{"compound": "HfZrNbS6", "system": "neutral Hf vacancy in a sheet, 36-atom cell", "method": "HSE12s", "near-Fermi-level density of states (DOS, window half-width ≈ 0.4 eV) [states/eV per atom]": 0.002}
{"compound": "Fe1 Ga5 Zr1", "space_group": "P4/mmm", "system": "neutral Fe vacancy defect, 28-atom supercell", "method": "HSE06", "near-Fermi-level density of states (DOS, window half-width ≈ 0.4 eV) [states/eV per atom]": 0.268}
{"compound": "Al4 Cu1 Pd1 Sc2", "space_group": "Amm2", "system": "Nb-on-Sc substitution (next to 10 Al and 3 Cu), 1 out of 8", "method": "HSE06", "near-Fermi-level density of states (DOS, window half-width ≈ 0.4 eV) [states/eV per atom]": 0.284}
{"compound": "Ge1 Ni6 Ti1", "space_group": "P4/mmm", "method": "optB88-vdW", "near-Fermi-level density of states (DOS, window half-width ≈ 0.4 eV) [states/eV per atom]": 0.576}
{"compound": "Fe4 Ge1 Si1 Zr1", "space_group": "Cmmm", "method": "rVV10", "near-Fermi-level density of states (DOS, window half-width ≈ 0.4 eV) [states/eV per atom]": 0.903, "spin polarisation in the vicinity of the Fermi level [%]": -3.17, "largest atomic spin magnetic moment [μB]": 0.971}
{"compound": "Cu1 Mg2 Ni1", "space_group": "Fm-3m", "method": "r2SCAN", "near-Fermi-level density of states (DOS, window half-width ≈ 0.4 eV) [states/eV per atom]": 0.429}
{"compound": "Au1 Ga2 Sc4 Zn1", "space_group": "R-3m", "system": "Cu-on-Zn substitution, 1 out of 4", "method": "PBEsol", "near-Fermi-level density of states (DOS, window half-width ≈ 0.4 eV) [states/eV per atom]": 0.728}
{"compound": "Au4 Sn1 Y1", "space_group": "P4/mmm", "method": "LDA (VWN)", "near-Fermi-level density of states (DOS, window half-width ≈ 0.4 eV) [states/eV per atom]": 0.359}